Task: estimate the HSE06 result for F occupying the oxygen site in underdense a-InGaZnO4 (ρ = 5.24 g cm⁻³) (O site, d(O–Zn) = 1.99, 2.00 Å and d(O–In) = 2.05, 2.16 Å in the pristine structure) (remark: a learned potential made the glass; not checked against measurements; one site in one model).
Answer: reaction energy for filling the oxygen vacancy with ½F2 (charge state 0 → +1, Fermi level at the CBM, negative if favorable) -3.71 eV and reaction energy for filling the oxygen vacancy with ½F2 (charge state +2 → +1, Fermi level at the CBM, negative if favorable) -4.16 eV